Relaxed structures from a DFT study of these cases:
- C on O's site with added H near the interface of amorphous Al2O3 on amorphous In3GaZn2O8
- C on O's site near the interface of amorphous Al2O3 on amorphous In3GaZn2O8

They can include metastable forms and reference structures, such as a clean host or a free molecule. Learned potentials proposed many of the starting structures, and made any amorphous part.

A periodic cell (Al52CGa10In30O157Zn20, charge +4), relaxed in r2SCAN:
270
Lattice="11 0 0 0 11 0 0 0 26.1985" pbc="T T T"
O 0.358 10.133 0.214
In 8.286 3.507 0.303
O 7.525 9.452 0.266
In 2.522 3.726 0.576
O 5.559 7.113 0.603
Zn 6.873 0.198 0.819
Zn 3.568 0.361 0.777
Ga 5.719 5.222 1.014
O 9.302 5.152 0.99
O 5.968 3.182 1.142
In 3.504 7.452 1.113
In 9.405 9.18 1.075
O 1.366 7.786 1.216
O 3.84 5.189 1.411
In 0.115 6.1 1.408
Zn 0.022 2.514 1.567
O 9.161 2.268 1.71
O 3.276 9.69 1.747
O 3.283 2.049 1.944
Zn 1.336 9.772 1.949
O 1.072 3.979 2.313
O 9.433 7.53 2.4
O 5.795 0.139 2.463
O 0.833 0.863 2.543
Zn 8.459 5.774 2.606
O 8.817 10.572 2.568
O 6.552 5.588 2.709
In 5.313 2.155 2.774
O 4 7.223 3.205
Ga 10.301 0.195 3.442
Zn 3.994 5.118 3.372
Ga 2.285 1.598 3.479
Zn 8.813 2.812 3.484
O 0.195 9.514 3.622
In 4.256 9.524 3.57
O 0.533 6.538 3.68
O 7.145 2.002 3.967
O 9.443 4.558 4.035
Ga 10.16 7.799 4.098
In 7.229 10.719 4.102
O 6.119 8.966 4.18
O 4.583 3.471 4.257
In 0.602 4.437 4.312
Zn 2.311 7.137 4.251
O 3.373 0.35 4.353
In 6.292 6.919 4.392
O 10.034 1.591 4.588
O 2.574 5.297 4.844
O 1.706 2.566 4.98
O 8.468 7.187 4.992
O 2.941 8.713 5.217
Zn 1.203 9.559 5.285
O 6.697 4.975 5.544
In 6.229 2.856 5.627
O 8.749 10.229 5.585
O 6.184 0.517 5.936
In 8.771 5.145 5.942
O 10.82 8.179 5.894
Zn 4.169 0.509 6.09
In 3.163 3.851 6.107
O 5.272 7.08 6.25
In 9.048 1.166 6.347
O 0.046 4.778 6.456
Zn 1.236 1.497 6.606
O 8.106 3.084 6.748
O 4.447 2.36 6.752
In 8.815 8.47 6.811
O 1.318 10.605 6.883
Zn 0.313 6.639 6.981
In 3.881 8.243 7.097
Zn 5.827 5.536 7.178
O 9.291 6.453 7.563
O 10.598 1.729 7.692
O 4.216 10.29 7.733
O 2.046 2.988 7.789
O 1.85 7.648 7.822
In 6.345 10.801 7.922
O 4.117 4.817 8
O 7.197 8.872 8.095
Ga 0.96 9.331 8.116
O 8.202 0.709 8.221
In 0.123 3.661 8.258
O 10.258 8.924 8.695
In 3.974 2.756 8.819
In 7.581 2.928 8.814
O 6.811 4.977 8.81
O 5.822 1.702 8.991
Zn 8.601 5.708 9.193
O 4.462 7.894 9.255
In 9.795 0.634 9.492
O 9.507 3.948 9.539
In 4.864 5.613 9.818
Zn 2.214 7.355 9.778
O 1.798 9.479 9.817
In 3.825 10.014 9.892
In 6.669 8.305 10.011
O 3.119 1.171 10.149
Ga 10.254 7.919 10.301
O 5.899 10.274 10.297
O 8.54 7.225 10.448
O 0.531 6.597 10.509
O 1.825 2.911 10.604
O 4.849 3.656 10.579
O 8.124 1.843 10.653
Zn 6.333 1.137 10.817
C 2.193 1.761 10.862
Zn 0.541 10.562 10.907
O 3.197 6.297 11.109
O 6.073 6.608 11.214
O 10.336 9.234 11.634
O 1.689 1.014 11.847
In 9.275 3.056 11.812
In 1.579 5.254 11.993
O 3.678 9.539 12.036
Zn 7.894 6.382 12.159
Ga 4.675 3.295 12.317
O 10.964 3.989 12.406
In 4.558 7.484 12.368
O 7.89 4.49 12.485
O 5.319 1.438 12.552
O 6.237 8.739 12.736
Zn 5.327 10.422 12.794
O 3.081 3.968 12.895
O 10.001 1.444 13.242
Ga 9.965 8.792 13.364
Ga 0.806 1.401 13.547
O 8.631 7.522 13.548
In 2.423 9.295 13.685
O 5.589 3.713 13.929
O 0.64 8.251 13.889
O 3.432 7.419 14.027
O 1.039 5.562 14.11
Al 0.001 4.161 14.178
Al 7.552 4.168 14.193
Ga 6.006 1.791 14.325
O 7.72 2.405 14.482
O 1.428 10.958 14.46
Zn 3.689 4.474 14.59
In 7.137 8.668 14.603
O 6.255 10.753 14.631
O 1.013 2.807 14.676
O 9.405 4.528 14.806
O 9.39 9.887 14.787
Al 0.729 6.973 15.077
In 9.161 1.05 15.223
O 7.193 5.584 15.276
O 3.074 9.346 15.695
Al 8.908 5.905 15.851
O 10.147 7.199 15.879
Al 3.657 7.609 15.913
O 5.638 7.69 15.908
O 5.221 1.623 16.017
O 4.057 5.758 15.975
O 2.992 3.536 16.314
O 1.927 6.875 16.304
Al 9.761 8.935 16.324
Al 1.853 10.505 16.261
Al 6.1 0.11 16.409
Al 5.784 5.86 16.414
Al 1.217 2.619 16.5
O 10.382 2.073 16.635
O 8.04 8.544 16.587
O 7.815 0.392 16.785
Al 2.282 5.174 16.778
O 2.053 1.125 16.858
O 0.591 4.317 16.886
O 0.292 9.71 16.896
Al 4.511 2.898 17.047
O 5.745 4.173 17.218
O 8.858 5.096 17.409
O 5.457 9.817 17.375
Al 9.787 3.557 17.45
Al 6.53 8.274 17.495
O 8.054 2.842 17.86
O 6.653 6.421 17.934
O 3.868 7.726 17.879
Al 7.285 4.416 18.111
O 2.586 10.23 18.177
Al 7.907 1.194 18.378
Al 4.078 9.381 18.39
O 4.153 2.037 18.5
O 2.498 5.273 18.504
Al 2.5 1.104 18.737
Al 0.831 9.609 18.665
O 1.392 2.589 18.755
Al 2.707 6.948 18.978
O 6.428 0.579 19.143
O 10.19 3.495 19.231
Al 1.114 4.353 19.245
O 1.322 7.987 19.157
O 6.823 8.553 19.238
O 10.152 9.092 19.263
O 9.33 0.859 19.371
O 0.812 0.22 19.534
O 0.021 5.732 19.499
Al 10.872 1.839 19.559
Al 7.213 6.819 19.689
O 7.516 4.746 19.855
Al 10.666 7.438 19.937
Al 5.035 1.522 19.984
Al 9.416 5.05 20.055
O 8.919 6.822 20.052
O 4.521 9.348 20.155
Al 6.365 9.971 20.327
Al 9.464 10.33 20.285
O 3.329 0.84 20.415
O 3.431 6.771 20.565
O 5.923 6.386 20.846
O 5.899 2.831 20.937
O 1.85 4.29 20.943
O 7.96 10.21 21.095
O 0.441 1.909 21.274
Al 6.101 4.639 21.309
Al 4.824 7.75 21.319
O 5.553 0.354 21.402
Al 0.952 0.192 21.477
O 2.045 9.807 21.547
Al 3.763 10.436 21.523
O 0.152 7.416 21.649
O 9.781 4.666 21.745
Al 2.954 5.495 21.674
O 10.41 10.402 21.744
O 6.177 8.765 21.957
Al 1.377 3.071 22.139
O 4.368 4.558 22.201
Al 6.445 1.685 22.267
Al 1.696 8.158 22.415
Al 0.156 5.764 22.594
O 3.632 8.313 22.586
O 8.134 2.152 22.683
Al 7.571 9.506 22.673
O 7.163 4.788 22.805
O 1.931 6.329 22.826
Al 8.716 3.878 22.919
O 2.783 2.381 22.989
O 0.698 4.072 23.345
O 3.956 10.89 23.329
O 0.997 0.43 23.442
Al 4.139 3.385 23.513
O 9.004 8.862 23.491
Al 10.468 9.993 23.45
O 7.032 10.993 23.63
O 5.576 2.352 23.682
Al 2.635 0.859 23.903
O 0.755 8.81 23.889
O 10.121 5.936 24.018
O 5.025 6.43 24.024
Al 8.365 1.244 24.239
Al 6.561 5.726 24.213
Al 4.124 7.873 24.214
Al 5.38 10.746 24.378
Al 9.302 7.373 24.492
O 9.804 0.292 24.583
O 9.281 3.471 24.565
O 7.585 7.063 24.845
O 5.373 9.047 24.825
Al 10.959 4.116 24.927
O 4.003 3.38 25.29
Al 0.479 0.714 25.366
O 2.812 8.034 25.369
O 2.302 0.735 25.587
Al 5.666 2.563 25.59
O 6.567 4.565 25.554
O 7.427 1.743 25.659
Al 1.028 8.447 25.654
O 5.155 0.734 25.845
O 0.388 2.469 25.824
Al 6.547 8.16 25.819
O 10.268 7.827 25.891
O 1.046 5.043 26.003

A periodic cell (Al52CGa10In30O157Zn20, charge +4), relaxed in r2SCAN:
270
Lattice="11 0 0 0 11 0 0 0 26.1985" pbc="T T T"
O 0.362 10.123 0.218
In 8.334 3.416 0.319
O 7.57 9.415 0.276
Zn 6.831 0.167 0.644
In 2.625 3.711 0.643
O 5.649 7.096 0.625
Zn 3.601 0.314 0.712
O 9.354 5.05 1.03
Ga 5.805 5.209 0.995
O 6.021 3.177 1.129
In 3.593 7.468 1.078
In 9.451 9.174 1.074
O 1.434 7.833 1.195
In 0.042 6.254 1.26
Zn 0.109 2.378 1.534
O 3.928 5.194 1.458
O 9.254 2.185 1.726
O 3.393 9.664 1.736
O 3.443 1.979 1.84
Zn 1.441 9.775 1.944
O 5.922 0.122 2.368
O 9.494 7.481 2.404
O 1.402 3.451 2.525
O 0.969 0.718 2.611
O 6.665 5.574 2.723
Zn 8.608 5.58 2.699
O 9.041 10.48 2.657
In 5.356 2.13 2.761
O 4.191 7.286 3.156
Ga 2.356 1.755 3.379
Zn 4.25 5.184 3.412
Zn 9.083 2.688 3.543
O 0.673 6.408 3.497
Ga 10.519 0.05 3.577
In 4.4 9.549 3.561
O 0.358 9.366 3.708
O 7.249 2.148 3.78
In 7.423 10.94 3.872
Zn 2.411 7.113 4.041
O 9.658 4.45 4.086
Ga 10.337 7.675 4.088
O 3.647 0.489 4.236
O 4.742 3.497 4.322
In 0.821 4.415 4.348
In 6.656 6.964 4.332
O 6.342 9.099 4.284
O 9.984 1.32 4.757
O 2.765 5.35 4.849
O 1.901 2.574 5.018
O 8.74 7.1 5.037
O 3.1 8.558 5.175
Zn 1.389 9.405 5.389
In 6.501 2.932 5.544
O 6.978 5.03 5.54
O 6.506 0.555 5.728
Zn 4.507 0.593 5.95
O 0.125 7.915 5.882
O 8.716 10.008 5.908
In 9.087 5.029 6.045
In 3.384 3.871 6.129
O 5.843 7.413 6.266
Zn 1.175 1.542 6.484
In 6.63 9.512 6.491
O 0.284 4.658 6.552
In 9.104 0.949 6.68
O 8.266 3.01 6.742
O 1.472 10.647 6.812
O 4.842 2.418 6.878
In 3.885 7.681 6.976
In 9.349 8.309 7.019
Zn 6.161 5.677 7.139
Zn 0.662 6.457 7.13
O 4.633 9.997 7.15
O 4.19 5.436 7.564
O 10.717 1.76 7.691
O 2.241 2.89 7.725
O 9.563 6.302 7.715
O 1.955 7.716 7.961
O 7.627 8.699 8.172
Ga 1.271 9.564 8.244
O 7.993 0.797 8.485
In 0.323 3.479 8.649
In 3.876 2.276 8.694
In 7.786 2.875 8.812
O 6.832 4.856 8.802
O 10.536 9.135 8.752
O 4.821 7.821 9.022
In 4.716 9.935 9.206
Zn 8.723 5.607 9.304
O 2.517 9.801 9.608
O 9.436 3.842 9.682
In 4.812 5.589 9.663
O 4.521 0.861 9.964
Zn 2.375 7.761 9.954
In 6.856 7.983 9.968
O 1.49 4.438 10.117
O 4.448 3.531 10.322
In 8.226 10.974 10.349
Ga 10.194 8.311 10.39
O 8.748 7.122 10.512
O 6.425 9.947 10.503
O 10.937 1.685 10.669
O 7.528 1.97 10.851
O 0.689 7.463 10.948
O 2.12 1.789 11.031
O 3.269 6.41 10.954
Zn 3.037 0.094 11.124
Ga 2.776 3.635 11.158
O 6.082 6.429 11.155
Zn 5.636 2.082 11.252
C 0.842 1.597 11.486
O 9.55 9.708 11.501
In 9.052 3.04 11.885
In 1.11 5.699 11.978
O 3.605 9.649 12.156
Zn 7.87 6.362 12.256
O 10.683 4.141 12.378
In 4.505 7.33 12.383
O 7.722 4.504 12.575
O 4.994 1.248 12.808
O 2.674 4.381 12.757
O 6.071 8.535 12.83
Zn 5.393 10.342 12.934
O 9.646 1.444 13.275
Ga 9.725 9.058 13.315
Ga 0.493 1.361 13.479
O 8.566 7.631 13.509
In 2.277 9.284 13.688
O 0.394 8.373 13.78
O 3.26 7.406 13.988
Al 10.791 4.225 14.139
O 0.705 5.703 14.094
O 5.438 3.914 14.152
Ga 5.641 2.068 14.316
Al 7.31 4.223 14.281
O 1.284 0.005 14.414
Zn 3.628 4.521 14.391
O 7.441 2.445 14.527
O 0.777 2.823 14.572
In 6.99 8.515 14.682
O 6.252 10.516 14.717
O 9.236 4.52 14.904
O 9.277 9.986 14.853
Al 0.518 7.114 15.056
In 8.884 1.121 15.259
O 7.093 5.714 15.336
O 2.896 9.354 15.692
Al 8.803 5.927 15.932
O 9.983 7.271 15.919
Al 3.492 7.612 15.906
O 5.054 1.565 16.006
O 3.888 5.767 15.954
O 5.459 7.682 15.979
O 2.854 3.529 16.196
O 1.756 6.899 16.248
Al 1.694 10.553 16.222
Al 5.997 0.076 16.361
Al 1.064 2.635 16.36
Al 5.615 5.859 16.437
Al 9.599 9.004 16.359
O 10.238 2.09 16.611
Al 2.178 5.183 16.7
O 7.902 8.548 16.652
O 7.679 0.4 16.85
O 1.887 1.165 16.848
O 0.492 4.297 16.91
O 0.172 9.735 16.901
Al 4.365 2.902 16.99
O 5.613 4.175 17.227
O 5.344 9.843 17.423
Al 9.675 3.566 17.452
O 8.761 5.125 17.489
Al 6.381 8.281 17.534
O 7.932 2.869 17.875
O 3.719 7.76 17.874
O 6.514 6.408 17.98
Al 7.157 4.443 18.129
O 2.472 10.281 18.182
Al 7.794 1.225 18.406
O 2.404 5.281 18.443
Al 3.948 9.41 18.39
O 4.042 2.061 18.478
Al 2.397 1.14 18.712
Al 0.731 9.622 18.651
O 1.306 2.587 18.849
Al 2.592 6.944 18.958
O 6.336 0.6 19.195
O 10.089 3.505 19.24
Al 1.036 4.356 19.201
O 1.231 8.01 19.172
O 6.721 8.552 19.271
O 10.054 9.093 19.262
O 9.23 0.894 19.395
O 10.954 5.742 19.505
O 0.689 0.212 19.564
Al 10.783 1.862 19.593
Al 7.14 6.828 19.701
O 7.432 4.755 19.883
Al 10.588 7.447 19.948
Al 4.933 1.551 19.963
Al 9.349 5.054 20.054
O 8.844 6.826 20.088
O 4.436 9.37 20.159
Al 6.292 10.004 20.322
Al 9.406 10.355 20.273
O 3.241 0.862 20.413
O 3.362 6.776 20.529
O 5.819 2.854 20.916
O 1.791 4.308 20.933
O 5.861 6.404 20.877
O 7.9 10.205 21.085
O 0.364 1.907 21.318
Al 6.058 4.657 21.299
Al 4.757 7.776 21.27
O 5.473 0.378 21.427
Al 0.892 0.187 21.457
Al 3.702 10.467 21.504
Al 2.912 5.5 21.648
O 1.998 9.807 21.564
O 0.106 7.409 21.662
O 10.349 10.398 21.746
O 9.751 4.671 21.759
O 6.102 8.783 21.973
Al 1.355 3.067 22.121
Al 6.393 1.723 22.219
O 4.324 4.58 22.209
Al 1.666 8.141 22.401
Al 0.144 5.737 22.587
O 3.591 8.264 22.581
Al 7.543 9.469 22.645
O 8.095 2.133 22.661
O 7.139 4.768 22.792
O 1.902 6.32 22.822
Al 8.69 3.851 22.91
O 2.765 2.37 22.984
O 3.902 10.85 23.325
O 0.71 4.056 23.364
Al 10.438 9.967 23.432
O 0.96 0.414 23.455
Al 4.108 3.393 23.504
O 8.984 8.827 23.478
O 7.027 10.943 23.631
O 5.559 2.369 23.661
Al 2.604 0.849 23.892
O 0.734 8.801 23.891
O 10.185 5.92 24.067
O 5.033 6.403 24.11
Al 8.334 1.184 24.187
Al 6.574 5.699 24.208
Al 4.139 7.855 24.186
Al 5.359 10.714 24.311
Al 9.331 7.353 24.47
O 9.766 0.242 24.579
O 9.274 3.477 24.555
O 7.619 7.027 24.834
O 5.387 9.029 24.828
Al 10.966 4.077 24.942
Al 0.452 0.683 25.322
O 4.016 3.398 25.288
O 2.842 8.041 25.354
O 6.612 4.529 25.538
O 2.285 0.711 25.581
O 7.436 1.72 25.624
Al 5.686 2.587 25.554
Al 1.078 8.489 25.636
O 5.159 0.726 25.769
O 0.334 2.411 25.798
Al 6.586 8.135 25.789
O 10.304 7.794 25.9
O 1.036 4.928 26.148

A periodic cell (Al52CGa10In30O157Zn20, charge +4), relaxed in r2SCAN:
270
Lattice="11 0 0 0 11 0 0 0 26.1985" pbc="T T T"
O 0.991 4.942 0.032
O 0.367 10.144 0.223
O 7.528 9.454 0.318
In 8.299 3.512 0.352
In 2.577 3.658 0.671
O 5.583 7.109 0.673
Zn 6.839 0.198 0.819
Zn 3.604 0.316 0.776
Ga 5.76 5.22 1.064
O 9.257 5.158 1.12
In 3.498 7.403 1.117
In 9.412 9.229 1.13
O 6.004 3.176 1.164
O 1.371 7.83 1.231
In 10.964 6.298 1.319
O 3.869 5.157 1.45
Zn 0.026 2.353 1.582
O 3.323 9.64 1.728
O 9.172 2.275 1.753
O 3.393 1.952 1.932
Zn 1.377 9.81 1.96
O 5.812 0.098 2.514
O 9.492 7.572 2.468
O 0.84 0.728 2.615
O 1.33 3.449 2.582
O 8.89 10.574 2.652
In 5.363 2.15 2.798
O 6.605 5.55 2.767
Zn 8.539 5.732 2.807
O 3.994 7.198 3.197
Ga 2.205 1.793 3.417
Zn 4.045 5.13 3.428
In 4.39 9.469 3.491
Ga 10.352 0.082 3.629
Zn 8.909 2.727 3.567
O 0.549 6.471 3.738
O 0.292 9.429 3.727
O 7.192 1.974 3.945
O 9.536 4.473 4.146
In 7.297 10.707 4.139
Ga 10.275 7.804 4.194
O 6.223 8.907 4.188
O 3.202 0.279 4.324
O 4.638 3.47 4.28
Zn 2.316 7.123 4.27
In 0.66 4.368 4.402
In 6.398 6.856 4.431
O 10.106 1.539 4.713
O 2.587 5.278 4.894
O 8.577 7.088 4.992
Zn 1.707 10.045 4.958
O 1.754 2.529 5.119
O 3.038 8.691 5.173
O 6.852 4.873 5.63
O 8.831 10.195 5.591
In 6.366 2.785 5.655
Zn 4.221 0.504 5.949
O 6.203 0.453 5.883
In 3.226 3.807 6.129
In 8.897 4.966 6.106
O 10.816 8.13 6.13
O 5.307 6.941 6.201
In 9.372 1.003 6.565
O 0.943 10.648 6.602
O 4.563 2.298 6.702
O 0.059 4.554 6.703
Zn 1.354 1.447 6.821
O 8.262 2.898 6.796
In 8.735 8.383 6.761
Zn 0.314 6.429 6.993
In 3.924 8.159 7
Zn 5.888 5.447 7.214
O 4.2 10.278 7.578
O 9.265 6.422 7.657
O 1.842 7.504 7.656
Ga 0.76 9.149 7.651
O 2.168 2.801 7.855
O 4.152 4.756 7.917
In 6.329 10.773 7.878
O 7.088 8.8 7.952
O 8.222 0.555 8.255
O 10.71 1.506 8.338
In 4.095 2.663 8.731
In 0.32 3.552 8.723
O 10.097 9.253 8.674
In 7.739 2.789 8.861
O 6.766 4.83 8.88
O 5.924 1.677 9.04
O 4.425 7.852 9.085
Zn 8.534 5.625 9.257
O 1.733 9.476 9.33
Zn 2.149 7.339 9.56
In 9.647 0.217 9.701
O 9.398 3.898 9.658
In 3.77 9.909 9.683
In 4.754 5.474 9.839
In 6.487 8.208 9.837
O 3.061 0.958 10.208
Ga 10.011 8.147 10.185
O 5.818 10.202 10.175
O 1.57 4.173 10.263
O 8.405 7.306 10.355
O 4.469 3.548 10.574
O 0.411 7.091 10.572
O 8.23 1.524 10.748
Zn 6.231 1.091 10.88
O 3.056 6.373 10.941
O 5.939 6.615 11.147
C 2.433 1.461 11.189
Zn 1.21 9.728 11.163
Ga 2.863 3.379 11.433
O 10.223 9.691 11.396
O 1.516 0.779 11.802
O 3.08 9.343 11.754
In 1.132 5.549 11.852
In 9.041 2.964 12.004
Zn 7.779 6.481 12.095
In 4.284 7.425 12.258
O 10.79 3.892 12.396
O 7.847 4.635 12.518
O 5.346 1.241 12.597
O 5.858 8.648 12.825
O 2.752 4.424 12.875
Zn 5.553 10.44 12.985
O 9.932 1.296 13.226
O 8.549 7.87 13.254
Ga 9.903 9.123 13.272
Ga 0.704 1.355 13.566
O 0.588 8.451 13.685
In 2.508 9.4 13.776
O 0.643 5.766 13.914
Ga 5.856 2.124 14.148
Al 10.904 4.209 14.128
O 3.347 7.481 14.051
O 7.695 2.472 14.23
O 5.623 3.954 14.196
Al 7.467 4.315 14.226
Zn 3.796 4.574 14.412
O 1.503 0.046 14.527
O 0.96 2.849 14.579
In 7.038 8.486 14.612
O 6.455 10.525 14.715
O 9.473 10.023 14.828
O 9.334 4.524 14.887
Al 0.667 7.143 14.927
In 9.038 1.125 15.214
O 7.241 5.822 15.282
O 10.103 7.316 15.771
O 3.069 9.393 15.776
O 5.244 1.623 15.867
Al 8.949 5.958 15.911
Al 3.604 7.625 15.937
O 4.024 5.797 15.982
O 5.575 7.722 15.988
O 2.991 3.558 16.22
O 1.85 6.882 16.173
Al 6.135 0.119 16.334
Al 9.735 9.025 16.313
Al 1.844 10.569 16.332
Al 1.207 2.671 16.378
Al 5.759 5.9 16.429
O 10.36 2.125 16.578
O 8.033 8.581 16.599
Al 2.287 5.202 16.715
O 7.809 0.475 16.819
O 0.593 4.336 16.834
O 2.011 1.207 16.892
Al 4.534 2.919 16.929
O 0.287 9.75 16.931
O 5.774 4.205 17.186
Al 9.804 3.602 17.439
O 5.465 9.893 17.408
O 8.887 5.167 17.464
Al 6.531 8.334 17.518
O 8.064 2.912 17.866
O 3.798 7.783 17.885
O 6.642 6.449 17.97
Al 7.288 4.486 18.129
O 2.571 10.309 18.199
Al 7.917 1.268 18.399
O 4.205 2.073 18.42
Al 4.062 9.44 18.379
O 2.466 5.326 18.46
Al 2.524 1.199 18.728
Al 0.813 9.662 18.698
O 1.421 2.644 18.861
Al 2.677 6.982 18.992
O 6.463 0.636 19.189
O 10.204 3.545 19.233
O 1.311 8.042 19.188
Al 1.131 4.398 19.274
O 6.823 8.594 19.263
O 10.14 9.136 19.298
O 9.335 0.928 19.403
O 0.035 5.778 19.538
O 0.795 0.258 19.591
Al 10.891 1.896 19.604
Al 7.22 6.862 19.713
Al 5.063 1.593 19.947
O 7.524 4.79 19.885
Al 10.664 7.485 19.974
Al 9.431 5.084 20.085
O 8.924 6.858 20.102
O 4.517 9.405 20.159
Al 6.373 10.034 20.329
Al 9.47 10.392 20.301
O 3.368 0.927 20.384
O 3.427 6.802 20.566
O 5.907 2.893 20.939
O 5.927 6.437 20.877
O 1.853 4.348 20.988
O 7.966 10.245 21.114
O 0.432 1.954 21.334
Al 6.119 4.693 21.331
Al 4.813 7.808 21.306
O 5.559 0.416 21.418
Al 0.944 0.232 21.51
Al 3.789 10.54 21.501
O 2.082 9.877 21.587
Al 2.97 5.543 21.706
O 0.176 7.46 21.681
O 9.811 4.685 21.785
O 10.41 10.43 21.771
O 6.158 8.815 21.974
Al 1.389 3.115 22.175
O 4.381 4.602 22.235
Al 6.442 1.756 22.266
Al 1.719 8.197 22.437
Al 0.178 5.798 22.638
O 3.635 8.292 22.613
O 8.136 2.177 22.733
Al 7.571 9.519 22.674
O 7.185 4.818 22.834
O 1.943 6.361 22.867
O 2.803 2.404 23.005
Al 8.74 3.904 22.967
O 3.975 10.909 23.331
O 0.742 4.101 23.424
O 1.008 0.465 23.472
Al 4.146 3.422 23.543
O 8.998 8.868 23.502
Al 10.453 9.993 23.459
O 5.591 2.395 23.7
O 7.043 10.976 23.667
Al 2.659 0.879 23.915
O 0.761 8.846 23.913
O 10.155 5.994 24.055
O 5.025 6.41 24.12
Al 4.128 7.859 24.235
Al 8.346 1.208 24.256
Al 6.574 5.73 24.254
Al 5.388 10.729 24.382
Al 9.296 7.399 24.51
O 9.802 0.283 24.594
O 9.31 3.534 24.623
O 7.59 7.073 24.886
O 5.367 9.039 24.867
Al 0.007 4.056 25.006
Al 0.501 0.69 25.344
O 4.008 3.377 25.323
O 2.807 8.015 25.383
O 2.329 0.71 25.597
Al 5.688 2.578 25.605
O 6.588 4.564 25.587
O 7.448 1.749 25.683
Al 1.05 8.5 25.668
O 5.183 0.731 25.845
O 0.4 2.416 25.852
O 10.263 7.849 25.931
Al 6.546 8.158 25.865
